triclinic Ni1 Pd2 Sn8 [P1̄, No. 2] by r2SCAN → avg. Bader vol. (Ni) 15.6 Å3, avg. Bader vol. (Pd) 20.4 Å3, avg. Bader vol. (Sn) 25.6 Å3